Formula, Symmetry, Theory, Remark, Result
Zr3CoZn, "P4/mmm, no. 123", DFT (r2SCAN), -, largest atomic moment 1.57 μB; size of the spin polarisation at Fermi level 12 %
V4MnNiIrSn, "P4/nmm, no. 129", DFT (r2SCAN), -, largest atomic moment 3.53 μB; magnetisation 0.15 T; size of the spin polarisation at Fermi level 40 %
GaV2O4, "C2/c, no. 15", r2SCAN+U, -, largest atomic moment 1.99 μB; magnetisation 0.00 T; lead of parallel spins over the best other order -135 meV per magnetic atom
LaMnC, P4/nmm, r2SCAN+rVV10, the magnetic order is undecided, largest atomic moment 1.80 μB; magnetisation 0.39 T; size of the spin polarisation at Fermi level 28 %; lead of parallel spins over the best other order 5 meV per magnetic atom
MnCo2Rh, "F-43m, no. 216", DFT (r2SCAN), -, largest atomic moment 3.69 μB; magnetisation 2.00 T; size of the spin polarisation at Fermi level 68 %; lead of parallel spins over the best other order 111 meV per magnetic atom
Cr2O(PO4), C2/c, r2SCAN+U, -, largest atomic moment 3.05 μB; magnetisation 0.00 T; lead of parallel spins over the best other order -96 meV per magnetic atom
Mo2O2BrCl5, "Cm, no. 8", r2SCAN+U+rVV10, -, largest atomic moment 0.43 μB; magnetisation 0.00 T; lead of parallel spins over the best other order -1 meV per magnetic atom
Cu2CoSn, "Fm-3m, no. 225", DFT (r2SCAN), -, largest atomic moment 1.86 μB; magnetisation 0.00 T; size of the spin polarisation at Fermi level 0.00 %; lead of parallel spins over the best other order -28 meV per magnetic atom
Cu3AgPO2, "P1, no. 1", r2SCAN+rVV10, the magnetic order is undecided, largest atomic moment 0.72 μB; magnetisation 0.00 T; size of the spin polarisation at Fermi level 0.00 %; lead of parallel spins over the best other order -1 meV per magnetic atom
Mn2Sc2S5, "P2/c, no. 13", r2SCAN+rVV10, -, largest atomic moment 3.84 μB; magnetisation 0.00 T; lead of parallel spins over the best other order -422 meV per magnetic atom
CoBi3, "P2/c, no. 13", r2SCAN+rVV10, -, largest atomic moment 2.11 μB; magnetisation 0.17 T; size of the spin polarisation at Fermi level 3 %; lead of parallel spins over the best other order 74 meV per magnetic atom
TiW2O7, "Pc, no. 7", r2SCAN+U+rVV10, -, largest atomic moment 0.87 μB; magnetisation 0.00 T
Mg2VO3, "Cm, no. 8", r2SCAN+U, -, largest atomic moment 2.21 μB; magnetisation 0.00 T; lead of parallel spins over the best other order -176 meV per magnetic atom
Mg2MoO4, Fd-3m, DFT (r2SCAN), -, largest atomic moment 0.99 μB; magnetisation 0.00 T; lead of parallel spins over the best other order -2 meV per magnetic atom
Al2RuO6, Pbcn, DFT (r2SCAN), -, largest atomic moment 1.17 μB; magnetisation 0.28 T; size of the spin polarisation at Fermi level 100 %; lead of parallel spins over the best other order 6 meV per magnetic atom
Co2TaO6, "P4_2/mnm, no. 136", DFT (r2SCAN), -, largest atomic moment 0.33 μB; magnetisation 0.13 T; size of the spin polarisation at Fermi level 100 %; lead of parallel spins over the best other order 13 meV per magnetic atom
ErFeZn2, C2/m, DFT (r2SCAN), 4f moments left out, largest atomic moment 2.90 μB; magnetisation 0.45 T; size of the spin polarisation at Fermi level 17 %
HfTi2O5, "C2/m, no. 12", r2SCAN+U, -, largest atomic moment 0.65 μB; magnetisation 0.00 T
Fe2MoO6, "R3m, no. 160", hybrid DFT (HSE06), -, largest atomic moment 3.88 μB; magnetisation 0.00 T; lead of parallel spins over the best other order -184 meV per magnetic atom
RbLiFe2O4, "Pna2_1, no. 33", r2SCAN+U, -, largest atomic moment 3.70 μB; magnetisation 0.00 T; lead of parallel spins over the best other order -276 meV per magnetic atom
AuCr2SbO4, "P3, no. 143", r2SCAN+U+rVV10, -, largest atomic moment 2.40 μB; magnetisation 0.00 T; size of the spin polarisation at Fermi level 1 %; lead of parallel spins over the best other order -68 meV per magnetic atom
Ni2Pd3Au, "P4mm, no. 99", DFT (r2SCAN), the magnetic order is undecided, largest atomic moment 0.92 μB; magnetisation 0.00 T; size of the spin polarisation at Fermi level 0.00 %; lead of parallel spins over the best other order -1 meV per magnetic atom
V2MoS6, "P3m1, no. 156", r2SCAN+rVV10, the magnetic order is undecided, largest atomic moment 0.94 μB; magnetisation 0.13 T; size of the spin polarisation at Fermi level 1 %; lead of parallel spins over the best other order 0.0 meV per magnetic atom
MnFe2, Fd-3m, DFT (r2SCAN), -, largest atomic moment 4.11 μB; magnetisation 1.42 T; size of the spin polarisation at Fermi level 62 %; lead of parallel spins over the best other order -59 meV per magnetic atom